DFT results

| Crystal | Space group | Case | Method | Result | experiment |
|---|---|---|---|---|---|
| calcium zirconate (CaZrO3) | R3c, No. 161 | - | HSE06 hybrid DFT | calculated band gap 6.09 eV | - |
| lithium amide (LiNH2) | P2_12_12, No. 18 | - | vdW-DF3-opt2 | density 1.26 g/cm³ | LiNH2 (phase not stated): density = 1.178 g/cm³ (tetragonal) |
| beryllium bicarbonate (Be(HCO3)2) | C2/c, No. 15 | (100) surface | band alignment in G0W0 (on r2SCAN's bands) | ionisation energy by G0W0 at the most stable face 10.44 eV; electron affinity by G0W0 at the most stable face 0.32 eV | - |
| Mg6Cr2RhV9O24 | C2/m, No. 12 | - | r2SCAN meta-GGA | largest atomic moment 2.36 μB; magnetisation 0.31 T; lead of parallel spins over the best other order -24 meV per magnetic atom | - |